Calculated properties

| formula | space group | case | method | mean outward shift of the defect site's first shell of neighbours [Å] | largest shift of a host atom [Å] |
|---|---|---|---|---|---|
| Mg2Rh5CoB2 | P4/mbm, #127 | neutral Mg-site vacancy, 40-atom simulation cell | DFT (r2SCAN) | -0.011 | 0.064 |
| Hf5Pt3 | I4/mcm, #140 | neutral Hf-site vacancy (4-fold site), 32-atom simulation cell | DFT (r2SCAN) | -0.205 | 0.259 |
| Mg3Y3IrPt2 | P31m, #157 | neutral Pt-site vacancy, 27-atom simulation cell | DFT (r2SCAN) | 0.056 | 0.088 |
| Zn7S6Se | R3m, #160 | neutral S-site vacancy (site 6 of 6), 42-atom simulation cell | DFT (r2SCAN) | -0.256 | 0.521 |
| InGa3P2Sb2 | R3m, #160 | neutral Ga antisite on the P site (site 2 of 2), 32-atom simulation cell | DFT (r2SCAN) | -0.010 | 0.033 |
| La3Sn4Bi | I4/mcm | neutral Bi vacancy, 32-atom cell | DFT (r2SCAN) | -0.028 | 0.079 |
| YCu11Zn | P-1, #2 | neutral Cu-site vacancy (next to 10 Cu), 26-atom simulation cell | DFT (r2SCAN) | -0.044 | 0.111 |
| W2Mo5 | I4/mmm, #139 | neutral Mo-site vacancy (next to 8 W), 35-atom simulation cell | DFT (r2SCAN) | -0.025 | 0.026 |
| ordered Hf0.5Zr0.5N | Pmmn, #59 | neutral Hf-site vacancy, 32-atom simulation cell | DFT (r2SCAN) | 0.115 | 0.127 |
| TaNb2VN4 | P3m1, #156 | neutral Nb-site vacancy (site 2 of 2), 32-atom simulation cell | DFT (r2SCAN) | 0.070 | 0.143 |
| YSc3Al2N6 | C2/m, #12 | neutral N-site vacancy (next to 3 Al, 2 Sc and 1 Y), 36-atom simulation cell | DFT (r2SCAN) | 0.098 | 0.167 |
| In2Al4P5Sb | P3m1 | neutral Al vacancy (site 1 of 4), 36-atom cell | DFT (r2SCAN) | -0.273 | 0.346 |